compound	case	functional	remark	result
a-In-Zn-O (cation ratio In:Zn = 1:5)	Zn atom (bonded to 5 O; to 4 O without the defect; 3.68 Å from the defect) at an O vacancy (charge +2; the missing O was bonded to 1 In and 3 Zn; nearest metals Zn at 2.4 Å, Zn at 2.5 Å, Zn at 2.7 Å, Zn at 3.1 Å and In at 3.1 Å)	HSE06 on r2SCAN geometries	such values missed their lab check; a learned potential made the glass; includes a lasting rearrangement of the glass	C_Q (e²qQ/h) of ⁶⁷Zn -29.4 MHz
a-Ga-Zn-O (cation ratio Ga:Zn = 1:2)	Zn atom (bonded to 4 O; 3.11 Å from the defect) at an O vacancy (charge +2; the missing O was bonded to 1 Ga and 2 Zn; nearest metals Zn at 2.3 Å, Zn at 2.6 Å, Ga at 2.9 Å, Zn at 3.1 Å and Zn at 3.1 Å)	HSE06 on r2SCAN geometries	such values missed their lab check; a learned potential made the glass; the sign means little, as η is near 1	C_Q (e²qQ/h) of ⁶⁷Zn 17.5 MHz
a-Ga-Zn-O (cation ratio Ga:Zn = 2:1)	Zn atom (bonded to 3 O; 3.15 Å from the defect) at an O vacancy (charge 0; the missing O was bonded to 2 Ga and 1 Zn; nearest metals Ga at 1.5 Å, Ga at 1.7 Å, Zn at 2.6 Å, Zn at 3.2 Å and Ga at 3.6 Å)	DFT (r2SCAN)	such values missed their lab check; a learned potential made the glass	C_Q (e²qQ/h) of ⁶⁷Zn 51.9 MHz; asymmetry parameter η of the electric field gradient tensor 0.49
a-Ga-Zn-O (cation ratio Ga:Zn = 1:5)	Zn atom (bonded to 4 O at 1.92 to 2.08 Å) (the lower in coupling of 2 such), defect-free, melt-quenched sample 4	r2SCAN with semicore states	such values missed their lab check; a learned potential made the glass	C_Q (e²qQ/h) of ⁶⁷Zn -23.4 MHz
amorphous Ga-Zn oxide (Ga:Zn = 1:1)	Zn atom (bonded to 4 O at 1.86 to 2.12 Å), defect-free, quenched sample 4	LAK on r2SCAN geometries	such values missed their lab check; a learned potential made the glass	C_Q (e²qQ/h) of ⁶⁷Zn -27.8 MHz
a-In-Zn-O (cation ratio In:Zn = 1:3)	Zn atom (bonded to 4 O; 2.79 Å from the defect) at an O vacancy with one H 3.2 Å away (charge -1; as H on metal; the missing O was bonded to 4 Zn; the metals nearest to the vacant site are Zn at 1.5 Å, Zn at 1.6 Å, Zn at 2.0 Å, Zn at 2.7 Å and Zn at 3.2 Å)	LAK on r2SCAN geometries	such values missed their lab check; a learned potential made the glass; it may ionize in a larger cell; metals trap two of the electrons, and in HSE06 such forms are almost never as stable as charge +1	C_Q (e²qQ/h) of ⁶⁷Zn 28.7 MHz
In-Ga-Zn oxide (amorphous, 5:1:3 metal atomic ratio)	Zn atom (bonded to 4 O; 3.49 Å from the defect) at an O vacancy with one H 2.5 Å away (charge -1; as H on metal; the missing O was bonded to 2 In, 1 Ga and 1 Zn; the metals nearest to the vacant site are In at 1.8 Å, In at 1.9 Å, In at 2.7 Å, In at 3.3 Å and Ga at 3.6 Å)	LAK on r2SCAN geometries	such values missed their lab check; a learned potential made the glass; it may ionize in a larger cell; metals trap two of the electrons, and in HSE06 such forms are almost never as stable as charge +1	C_Q (e²qQ/h) of ⁶⁷Zn 16.4 MHz
amorphous In-Ga-Zn oxide (In:Ga:Zn = 1:1:4)	Zn atom (bonded to 5 O; 3.92 Å from the defect) at an O vacancy holding one H (charge +1; as H on metal; the missing O was bonded to 1 Ga and 2 Zn; nearest metals Ga at 1.8 Å, Zn at 2.1 Å, Zn at 2.8 Å, Zn at 3.2 Å and Zn at 3.3 Å)	LAK on r2SCAN geometries	such values missed their lab check; a learned potential made the glass	C_Q (e²qQ/h) of ⁶⁷Zn -28.6 MHz